Calculated properties

formula	symmetry	system	functional	remark	result
HCl/a-HfO2 at 6.7 HCl adsorbed per nm², with 6.7 OH per nm² before adsorption	-	reaction HCl(g) → HCl(surface, split or whole), 1.20 nm² cell	HSE06//r2SCAN+rVV10	not checked against measurements; a rebuilt layer, which a real surface needn't reach; one patch of a glass that a learned potential made	average reaction energy from 5.0 per nm² to this coverage -0.36 eV
α-quartz SiO2	P3221	F on O's site next to a vacancy of O, net spin 1 μB at charge 0 and 0 μB at charge -1, in a metastable form at charge 0	HISS	it has rearranged away from the named sites; one vibration describes it poorly; such barriers missed their lab check, and real ones can be far lower	electron capture barrier E_b (classical, CCD, initial charge state q = 0) 0.03 eV; Marcus electron-capture barrier, q = 0 0.05 eV; non-radiative hole-capture barrier by Marcus theory, starting from charge state -1 0.31 eV